Calculated properties

MnF4 [I41md] by r²SCAN+U -> energy to give off F2 2.14 eV per molecule, mass that the first step gives off as F2 14.5 %